Calculated properties

Calculations on the Fe_Hf defect in a-O-Hf (33.3 at.% Hf, balance O) (average over sites, Fermi level at the valence band maximum, μ_Fe from bcc Fe and μ_Hf from hcp Hf) with r²SCAN (remark: the same calculation in HSE06 failed its lab check; a learned potential made the glass) yield an E_f (q = 0) of 7.71 eV, an E_f (q = -1) of 8.78 eV, an E_f (q = -2) of 11.74 eV and an E_f (q = -3) of 16.25 eV.

Calculations on the Ni_Si defect in a-O-Hf-Si (16.7 at.% Hf and 16.7 at.% Si, balance O) (EF = E_VBM, μ_Ni = E(fcc Ni), μ_Si = E(elemental Si), energies per atom, average over sites) with r²SCAN (remark: the same calculation in HSE06 failed its lab check; a learned potential made the glass) yield an E_f (q = 0) of 8.18 eV, an E_f (q = -1) of 8.98 eV, an E_f (q = -2) of 11.29 eV and an E_f (q = -3) of 15.71 eV.